1. La<sub>2</sub>Te (lanthanum telluride) (I4/mmm, No. 139): PBEsol K<sub>0</sub> 61 GPa
2. Ru5Si3 (Pbam): r2SCAN K<sub>0</sub> 268 GPa
3. CoTi<sub>3</sub>S<sub>6</sub> (cobalt titanium sulfide) (R-3, No. 148): r2SCAN K<sub>0</sub> 71 GPa
4. Mn<sub>2</sub>GeS<sub>4</sub> (Pnma, No. 62): r2SCAN K<sub>0</sub> 60 GPa
5. SrCaP2 (P-62m): r2SCAN K<sub>0</sub> 52 GPa
6. ZrIn (P4/mmm): r2SCAN+rVV10 K<sub>0</sub> 104 GPa
7. W<sub>3</sub>Si<sub>4</sub> (tungsten silicide) (I4/mmm, No. 139): r2SCAN K<sub>0</sub> 248 GPa
8. Co₄NdB (#191): r2SCAN K<sub>0</sub> 156 GPa
9. CaCrF6 (R-3): r2SCAN+U K<sub>0</sub> 12 GPa
10. Ca<sub>3</sub>Nd<sub>2</sub>Ge<sub>4</sub> (calcium neodymium germanide) (P2<sub>1</sub>/c, No. 14): r2SCAN K<sub>0</sub> 54 GPa
11. HgBiSb (mercury bismuth antimonide) (Cm, No. 8): PBEsol K<sub>0</sub> 39 GPa
12. PdTiF<sub>6</sub> (palladium titanium fluoride) (R-3, No. 148): r2SCAN K<sub>0</sub> 21 GPa
13. PbGa<sub>2</sub>O<sub>4</sub> (lead gallium oxide) (Ama2, No. 40): r2SCAN K<sub>0</sub> 67 GPa
14. GaPSe2S2 (P21/c): r2SCAN K<sub>0</sub> 11 GPa
15. Cu3MgFe2O8 (C2/m): r2SCAN+U K<sub>0</sub> 184 GPa
16. Nb4AlC2 (P63/mmc): r2SCAN K<sub>0</sub> 206 GPa